DFT results

According to r²SCAN+rVV10, α-Hg2MoO4 [C2/c] (ε_[001] = +1.6%, uniaxial) has a maximum first-shell bond length around oxygen of 1.902 Å and an average transverse strain of -0.581 %.